| Formula | Symmetry | Theory | Result |
|---|---|---|---|
| W2Se3S | P-6m2 | hybrid DFT (HSE06) | calculated smallest direct gap 1.04 eV; calculated band-gap energy (incl. SOC) 0.78 eV; calculated direct band gap with SOC 0.78 eV |
| GaAlS3 | Pnma, #62 | DFT (r2SCAN) | atomic volume 20.9 Å³ per atom |
| La2H4Se | R-3m, #166 | DFT (r2SCAN) | ab-plane effective electron mass 2.0 m₀; electron m* (∥ c) 0.58 m₀ |
| delafossite copper tantalum nitride | - | r2SCAN shifted to the HSE06 gap | long-wavelength refractive index 3.33; electronic part of the relative permittivity (εel) 11.1; refractive index n (λ = 589 nm) 4.20; birefringence Δn at long wavelengths 0.254; double refraction for 589 nm light 0.641; direct-transition absorption onset at α = 1 × 10⁴ cm⁻¹ 1.75 eV |
| Ti3Ni2Ir | Cmmm, #65 | DFT (r2SCAN) | g(EF) 0.66 per eV per atom |
| TiAuIn | P63/mmc | DFT (r2SCAN) | magnitude of e²qQ/h at the In site 90.2 MHz; position of the highest-frequency peak in the indium NQR spectrum 15.0 MHz |
| Cu2Se3S | Pm, #6 | DFT (r2SCAN) | bulk elastic modulus 75 GPa |
| Ni2Fe3V(PO4)6 | R3, #146 | r2SCAN+U | enthalpy of formation -2.18 eV per atom |
| Rb3NaS2 | Ibam, #72 | r2SCAN+rVV10 | electron mass parallel to the a-axis 0.31 m₀; effective electron mass in the b direction 0.34 m₀; electron m* (∥ c) 0.36 m₀ |
| CaCuSbSe3 | P21/m, #11 | DFT (r2SCAN) | hole effective mass along [010] 0.42 m₀ |
| K2Co2(SO4)3 | P212121, #19 | r2SCAN+U | E_hull 0.0 meV per atom; calculated density 3.27 g/cm³ |
| Ba4Cu | I4/m, #87 | DFT (r2SCAN) | ⟨V_Bader⟩(Ba) 50.8 Å^3; ⟨V_Bader⟩(Cu) 44.0 Å^3 |